DFT results

gas-phase reaction In(OMe)3 → In(OMe)2 + OMe / PBE0-D3(BJ) / In-O distance to the leaving ligand in the reactant 1.973 Å / total Wiberg-Mayer bond order to the leaving ligand 0.78 / relaxed force constant of the bond that breaks 299 N/m / Bader charge on the leaving ligand in the reactant -0.61 e / electronic dissociation energy to unrelaxed fragments 281 kJ/mol
the gas-phase reaction In(dmamp) → In + dmamp, dmamp: 1-dimethylamino-2-methyl-2-propoxo / PBE0-D3(BJ) / In-O distance to the leaving ligand in the reactant 2.071 Å / In-N distance to the leaving ligand in the reactant 2.600 Å / total Wiberg-Mayer bond order to the leaving ligand 0.99 / Bader charge on the leaving ligand in the reactant -0.67 e / electronic dissociation energy to unrelaxed fragments 402 kJ/mol